Simulation summary

Within r2SCAN, Pd substituting for Ag in MgAg2Al (space group Fm-3m) (1 in 16) is found to have a DOS near EF (about ±0.4 eV) of 0.220 states/eV per atom.

Within PBEsol, a neutral barium monovacancy in Nb2PbBaO6 (space group P4/mmm) (supercell size: 40 atoms) is found to have a DOS near EF (about ±0.4 eV) of 0.245 states/eV per atom.

Within PBEsol, Ga2NAs (space group R3m) is found to have a DOS near EF (about ±0.4 eV) of 0.138 states/eV per atom.

Within vdW-DF2, a neutral interstitial hydrogen atom in TaZrCN (space group R3m) (supercell size: 28 atoms) is found to have a DOS near EF (about ±0.4 eV) of 0.306 states/eV per atom.

Ru2PSb (space group Pmn2_1) was studied in r2SCAN, where its DOS near EF (about ±0.4 eV) equals 0.520 states/eV per atom.

Pb substituting for Hg in CsCl-type LiHg (space group Pm-3m) (1 in 16) was studied in r2SCAN, where its DOS near EF (about ±0.4 eV) equals 0.297 states/eV per atom.

Cobalt at the nickel position in NiTiSi4 (space group P4/mmm) (1 in every 4 substituted) was studied in PBEsol, where its DOS near EF (about ±0.4 eV) equals 0.353 states/eV per atom.

Within rVV10, carbon at the phosphorus position (next to 1 Al, 2 B and 1 P) in AlBP2 (space group C2/m) (1 in every 24 substituted) is found to have a DOS near EF (about ±0.4 eV) of 0.075 states/eV per atom.